Simulation summary

Calculations on SrGa<sub>2</sub>AlGe in #44 with r2SCAN meta-GGA yield a Ge 4s PDOS per atom integrated over occupied states of 1.3, a centroid of the occupied Ge 4s PDOS (E<sub>F</sub> = 0) of -9.14 eV, a Ge 4p PDOS per atom integrated over occupied states of 3.1 and a centroid of the occupied Ge 4p PDOS (E<sub>F</sub> = 0) of -3.67 eV.